## UAu2Sn (space group R-3m), Bi substituting for Sn, 1 in 8
TASK results
DOS within ~0.4 eV of EF: 0.742 states/eV per atom
net spin magnetization integrated over the cell: 0.000 μB
max. atomic spin moment ms: 2.616 μB

## ordered Ba₁.₅Sr₀.₅Si₃ (space group Amm2)
HSE06 results
DOS within ~0.4 eV of EF: 0.373 states/eV per atom

## Ir₂PdTi₃ (space group P4/mmm), neutral vacant iridium site, 24-atom supercell
SOGGA11 results
DOS within ~0.4 eV of EF: 1.057 states/eV per atom

## CaLa2SbN (space group P4/mmm)
r2SCAN results
DOS within ~0.4 eV of EF: 0.654 states/eV per atom

## Y2Ru3RhSi4 (space group P-4m2), neutral Rh-on-Ru antisite (site 3 of 3), 30-atom cell
PBEsol results
DOS within ~0.4 eV of EF: 0.440 states/eV per atom

## Hf₄MoPd₃ (space group P4/mmm), neutral vacant hafnium site (8-fold site), 32-atom supercell
r²SCAN+SOC results
DOS within ~0.4 eV of EF: 0.751 states/eV per atom

## SrRuO3 (space group C2221), Pb substituting for Sr (10-fold site), 1 in 8
PBEsol results
DOS within ~0.4 eV of EF: 0.600 states/eV per atom

## NbMo2CrN4 (space group P3m1), F substituting for N (next to 6 Mo), 1 in 16
HSE06 results
remark: doubtful: the cells may differ in a second way, such as a distortion that only some of them made, so their differences needn't come from the stated change
DOS within ~0.4 eV of EF: 0.372 states/eV per atom

## CoMoTa₆W₄ (space group Imm2)
optB88-vdW results
DOS within ~0.4 eV of EF: 0.665 states/eV per atom

## ordered Mg₁.₅Zn₀.₅ScAu (space group P-4m2), neutral vacant scandium site, 32-atom supercell
r2SCAN results
DOS within ~0.4 eV of EF: 0.525 states/eV per atom

## La2Rh4ZnGe3 (space group C222), Si substituting for Ge (4-fold site), 1 in 9
HSE06 results
DOS within ~0.4 eV of EF: 0.418 states/eV per atom

## ζ-Cu₁₀Sn₃ (space group P6₃/m), gold incorporated on the copper sublattice (site 2 of 4), 1 in every 20 substituted
r2SCAN results
DOS within ~0.4 eV of EF: 0.221 states/eV per atom